DFT results

HSE06 predicts that a (101)-oriented film of LaSc5Zn4 (with a thickness of about 10 Å, orientation given in the ordered crystal's own axes) has a DOS within ~0.2 eV of E_F of 0.726 states/eV per atom.

HSE06 predicts that the (10-10) face of hexagonal CoS (film 8.6 angstroms in thickness) has a DOS within ~0.2 eV of E_F of 0.316 states/eV per atom.

GGA-PBEsol predicts that the (100) face of LaRu2GeSi [No. 107] (film 4.2 angstroms in thickness) has a DOS within ~0.2 eV of E_F of 0.858 states/eV per atom.

LDA gives the (10-10) surface of Sc6MnAs2 [P-62m] (18.7 Å film) a DOS within ~0.2 eV of E_F of 0.836 states/eV per atom.

GGA-PBEsol predicts that Sc2GeS [R-3m] has a DOS within ~0.2 eV of E_F of 0.339 states/eV per atom, a mean carrier speed at the Fermi energy of 4.196 10⁵ m/s, a Hill shear modulus of 41.81 GPa, an E_Hill of 108.6 GPa, an elastic stiffness c11 of 127.9 GPa and an elastic stiffness c12 of 67.89 GPa.

r2SCAN+D3(BJ) gives the (10-11) face of hcp Ag (film 10.9 angstroms in thickness) a DOS within ~0.2 eV of E_F of 0.283 states/eV per atom.

WC predicts that Ir2ZnAl [No. 225] has a DOS within ~0.2 eV of E_F of 0.264 states/eV per atom and a mean carrier speed at the Fermi energy of 9.251 10⁵ m/s.

OFR2 gives the (110) face of VIr2Zn [No. 123] (film 9.9 angstroms in thickness) a DOS within ~0.2 eV of E_F of 0.670 states/eV per atom.